DFT results

| compound | space group | case | functional | d(W–C) of the most stretched bond at tensile strain ε = 0% [angstrom] | d(W–C) of the most stretched bond at tensile strain ε = 1% [angstrom] | d(W–C) of the most stretched bond at tensile strain ε = 2.5% [angstrom] | d(W–C) of the most stretched bond at tensile strain ε = 5% [angstrom] | d(W–C) of the most stretched bond at tensile strain ε = 7.5% [angstrom] | d(W–C) of the most stretched bond at tensile strain ε = 10% [angstrom] |
|---|---|---|---|---|---|---|---|---|---|
| WC (tungsten monocarbide) | P-6m2 | WC structure, uniaxial tensile stress along [0001] superimposed on a constant 8 GPa hydrostatic pressure, stress and strain measured from the pressurized state | r²SCAN | 2.186 | 2.192 | 2.203 | 2.221 | 2.240 | 2.260 |